Calculated properties

[r²SCAN+rVV10 shifted to the HSE06 gap] Cd(OH)Cl (cadmium hydroxychloride) in P63mc, hexagonal: onset of direct absorption at 1 per μm = 4.58 eV, calculated onset above band gap = 0.52 eV, onset of direct absorption at 10 per μm = 5.58 eV, direct absorption at 589 nm = 0.00 per μm, efficiency of an ideal solar cell 0.5 μm thick by direct absorption = 0.0 %
[r²SCAN shifted to the HSE06 gap] Na2CaPuF8 in I-4m2: onset of direct absorption at 1 per μm = 6.02 eV, calculated onset above band gap = 2.11 eV, onset of direct absorption at 10 per μm = 6.27 eV, direct absorption at 589 nm = 0.00 per μm, efficiency of an ideal solar cell 0.5 μm thick by direct absorption = 0.0 %
[r²SCAN+rVV10 shifted to the HSE06 gap] PbMg3Br8 in R-3m, rhombohedral: onset of direct absorption at 1 per μm = 4.64 eV, calculated onset above band gap = 0.41 eV, onset of direct absorption at 10 per μm = 4.84 eV, direct absorption at 589 nm = 0.00 per μm, efficiency of an ideal solar cell 0.5 μm thick by direct absorption = 0.0 %
[r²SCAN+rVV10 shifted to the HSE06 gap] C13H14N4O3S in P-1, triclinic: onset of direct absorption at 1 per μm = 4.16 eV, calculated onset above band gap = 0.02 eV, onset of direct absorption at 10 per μm = 4.24 eV, direct absorption at 589 nm = 0.00 per μm, efficiency of an ideal solar cell 0.5 μm thick by direct absorption = 0.0 %